Calculated properties

[TaF(OH)₄(H₂O)] in water, octahedrally coordinated, singlet spin state by B3LYP-D4/C-PCM with no outer waters → bond length from Ta to F 1.973 Å, shortest bond length from Ta to hydroxide 1.927 Å, longest bond length from Ta to hydroxide 1.957 Å, bond length from Ta to water 2.288 Å
[TaF₆]⁻ in aqueous solution, octahedrally coordinated, singlet spin state by B3LYP-D4/C-PCM with no outer waters → bond length from Ta to F 1.926 Å